Simulation summary

Compound  Space group  Functional  Remark  E_form [eV per atom]
HfTiMnIr  P4mm, #99  HSE06  -  -0.40
TiSSe  P3m1, #156  r²SCAN+D3(BJ)  -  -1.44
TiHf2O6  P-31m, #162  SevenNet-0 (machine-learned potential)  -  -3.25
ScY3Ag2  P4/mmm  rev-vdW-DF2  doubtful: it includes the strain energy of another functional's geometry  -0.21